According to r²SCAN, the (110) MoMn2Ga surface in Fm-3m (thickness t = 4.1 Å) (remark: doubtful) has an average nearest-neighbor distance of 2.615 Å, a slab thickness d between the centres of the outermost atoms of 2.534 Å and a shortest nearest-neighbor distance of 2.582 Å.
According to GGA-PBEsol, HfNbAg in P4/nmm has a c33 of 206.7 GPa, a c44 of 65.00 GPa, a Poisson's ratio (Voigt–Reuss–Hill average) of 0.321, an aggregate compressional wave velocity VP of 4.423 km s⁻¹, a transverse elastic wave velocity in the polycrystal of 2.273 km s⁻¹ and a Debye temperature ΘD from the average sound velocity of 287.4 K.
At the SevenNet-l3i5 (machine-learned potential) level, the (101) Sc2NbSi2 surface in P4/mbm (thickness t = 13.0 Å) shows a surface energy σ of 1.87 J/m2.
According to HISS, W7Cr6 in R-3m has a near-Fermi-level density of states (DOS, window half-width ≈ 0.4 eV) of 0.669 states/eV per atom.